AuAgBrI (P3m1); PBE+D3(BJ); lattice parameter along the a axis 4.306 Å; lattice parameter c 21.25 Å; ρ 7.469 g/cm3; avg. NN distance rNN 2.806 Å
Y2InN3 (P-3m1), pressurized to 10 GPa; DFT-PBEsol; lattice parameter along the a axis 3.362 Å; lattice parameter c 7.965 Å; ρ 7.130 g/cm3; avg. NN distance rNN 2.342 Å
RuCoNiSi6 (P3m1), +3% isotropic strain within the (0001) plane; DFT-PBEsol; lattice parameter along the a axis 3.918 Å; lattice parameter c 9.374 Å; ρ 5.159 g/cm3; avg. NN distance rNN 2.338 Å; shortest Si–X distance (X in the first shell) 2.257 Å; distance from silicon to the furthest atom in its first coordination sphere 2.863 Å
wurtzite GaN (P63mc); DFT-PBE; lattice parameter along the a axis 3.218 Å; lattice parameter c 5.242 Å; ρ 5.917 g/cm3; avg. NN distance rNN 1.967 Å; min. NN distance for Ga 1.967 Å; vs experiment: a = 3.189, c = 5.182 Å (hexagonal, 300 K), density 6.1 g/cm³ (wurtzite, 300 K)
WSiC2 (Cm), -2.4% biaxial strain in the (001) plane; DFT-r2SCAN; lattice parameter along the a axis 14.00 Å; unit-cell parameter b 3.036 Å; lattice parameter c 6.485 Å; ρ 8.721 g/cm3; avg. NN distance rNN 1.887 Å; shortest Si–X distance (X in the first shell) 1.824 Å
Si6Ge3CSn2 (P1), +1% isotropic strain within the (010) plane; DFT-PBEsol; lattice parameter along the a axis 6.765 Å; unit-cell parameter b 6.705 Å; lattice parameter c 6.793 Å; ρ 4.230 g/cm3; avg. NN distance rNN 2.230 Å; shortest C–X distance (X in the first shell) 1.956 Å
LiAlSn2O6 (R3); DFT-PBEsol; lattice parameter along the a axis 5.195 Å; lattice parameter c 13.61 Å; ρ 5.752 g/cm3; avg. NN distance rNN 1.967 Å; shortest Li–X distance (X in the first shell) 2.027 Å; distance from lithium to the furthest atom in its first coordination sphere 2.027 Å
Ga3AlN4 (P3m1), +1% biaxial strain in the (0001) plane; DFT-PBEsol; lattice parameter along the a axis 3.196 Å; lattice parameter c 10.23 Å; ρ 5.360 g/cm3; avg. NN distance rNN 1.935 Å; shortest Ga–X distance (X in the first shell) 1.949 Å; distance from gallium to the furthest atom in its first coordination sphere 1.962 Å
Pd2Ni3 (R-3m); DFT-PBE; lattice parameter along the a axis 2.663 Å; lattice parameter c 31.50 Å; ρ 10.01 g/cm3; avg. NN distance rNN 2.561 Å
LiGe2C4 (Amm2); DFT-PBE; lattice parameter along the a axis 3.573 Å; unit-cell parameter b 4.815 Å; lattice parameter c 10.32 Å; ρ 3.745 g/cm3; avg. NN distance rNN 1.718 Å
Mg5ZnO6 (P31m), at 15 GPa; DFT-PBEsol; lattice parameter along the a axis 5.856 Å; lattice parameter c 4.097 Å; ρ 3.861 g/cm3; avg. NN distance rNN 1.948 Å; shortest Zn–X distance (X in the first shell) 1.973 Å; distance from zinc to the furthest atom in its first coordination sphere 2.048 Å
HfGeSi (Fdd2), pressurized to 1.5 GPa; DFT-PBE; lattice parameter along the a axis 5.137 Å; unit-cell parameter b 9.021 Å; lattice parameter c 8.760 Å; ρ 9.137 g/cm3; avg. NN distance rNN 2.678 Å; average Hf-site bond length (10 nearest neighbors) 2.852 Å
CdMnGeO5 (C2/c); PBE+U; lattice parameter along the a axis 6.703 Å; unit-cell parameter b 8.794 Å; lattice parameter c 7.168 Å; conventional unit cell angle β 115.0 °
SrAg2ZrSn2 (R3m), +0.8% isotropic strain within the (0001) plane; DFT-PBEsol; lattice parameter along the a axis 4.669 Å; lattice parameter c 23.88 Å; ρ 6.984 g/cm3; avg. NN distance rNN 2.796 Å; shortest Sr–X distance (X in the first shell) 2.980 Å; distance from strontium to the furthest atom in its first coordination sphere 3.476 Å
ordered GaTe0.25Se0.75 (P3m1), -0.75% strain applied along the [1-100] axis; PBE+D3(BJ); lattice parameter along the a axis 3.838 Å; lattice parameter c 32.21 Å; ρ 5.174 g/cm3; avg. NN distance rNN 2.489 Å; shortest Ga–X distance (X in the first shell) 2.443 Å; distance from gallium to the furthest atom in its first coordination sphere 2.620 Å
ordered Hf0.4Zr0.6O2 (R-3m), +1% isotropic strain within the (0001) plane; DFT-PBEsol; lattice parameter along the a axis 3.605 Å; lattice parameter c 43.20 Å; ρ 8.099 g/cm3; avg. NN distance rNN 2.169 Å; shortest O–X distance (X in the first shell) 2.150 Å; distance from oxygen to the furthest atom in its first coordination sphere 2.203 Å